Calculations on a single W adatom on two layers of pseudomorphic Pd on Cu(100) with r²SCAN+rVV10 (remark: not checked against measurements; a lower site may have been missed; the adatom is metastable, as it's lower once it enters or rearranges the surface; it may sink or react before it hops; the adatom is partly embedded, or the surface buckles under it; probably depends on the cell's size; the added element's arrangement is assumed) yield an exchange diffusion barrier with a surface atom of 0.150 eV.